Calculated properties

| compound | symmetry | theory | mean Bader basin volume (C) [Å³] | mean Bader basin volume (H) [Å³] | mean Bader basin volume (O) [Å³] | mean Bader basin volume (N) [Å³] | mean Bader basin volume (S) [Å³] |
|---|---|---|---|---|---|---|---|
| C6H8N2OS | P21/c, no. 14 | r2SCAN+rVV10 | 9.2 | 5.8 | 18.1 | 12.3 | 31.4 |